Crystal	Space group	experimental value	Functional	Formation energy per atom [eV per atom]
SrSCl	C2/m	-	r2SCAN+U	-2.1
orthorhombic LaYCu<sub>10</sub>	No. 47	-	DFT-r2SCAN	-0.2
tetragonal CuGaSnS<sub>4</sub>	No. 82	-	DFT-r2SCAN	-0.6
cubic Ca<sub>3</sub>SbN	No. 221	-	DFT-HSE06	-1.2
rhombohedral Li<sub>2</sub>CoTi<sub>3</sub>(PO<sub>4</sub>)<sub>6</sub>	No. 146	-	r2SCAN+U	-2.6
huntite-type PrAl₃(BO₃)₄	-	-	DFT-r2SCAN	-3.1
alpha-Ti<sub>3</sub>AlC<sub>2</sub>	-	-	rev-vdW-DF2	-0.8
orthorhombic Ni<sub>5</sub>ZrO<sub>4</sub>(BO<sub>3</sub>)<sub>2</sub>	No. 62	-	r2SCAN+U	-2.1
ZnV2O6	Pbcn	-	DFT-r2SCAN	-2.3
monoclinic OsSbSe	No. 14	-	r2SCAN+rVV10	-0.2
Th3P4-type Nd<sub>3</sub>S<sub>4</sub>	-	formation enthalpy -388 kcal/mol, or -2.4 eV/atom (298 K)	DFT-r2SCAN	-2.3
CsBe2(BO3)F2	R32	-	r2SCANh	-3.1
PrCo₁₂B₆	R3̄m, No. 166	-	DFT-r2SCAN	-0.2
cubic MgRu<sub>2</sub>Sb	No. 225	-	DFT-r2SCAN	-0.2
3R-Ta2CS2	R-3m	-	optB86b-vdW	-1.0
tetragonal Y<sub>3</sub>Rh<sub>2</sub>Au<sub>3</sub>	No. 123	-	DFT-r2SCAN	-0.7